{"formula": "a 6-layer stack of WS2 in AbA BcB AbA BcB CaC BcB stacking", "case": "sites lettered from the bottom, anions in capitals", "xc": "r²SCAN+rVV10", "remark": "not checked against measurements", "mean electrostatic potential at layer 2's atoms minus layer 1's (from the bottom) [mV]": -45.9, "electron transfer upward from layer 1 to layer 2 [×10¹² cm⁻²]": 1.65, "mean electrostatic potential at layer 3's atoms minus layer 2's (from the bottom) [mV]": 54.8, "electron transfer upward from layer 2 to layer 3 [×10¹² cm⁻²]": -1.74, "mean electrostatic potential at layer 4's atoms minus layer 3's (from the bottom) [mV]": -55.1, "electron transfer upward from layer 3 to layer 4 [×10¹² cm⁻²]": 1.73}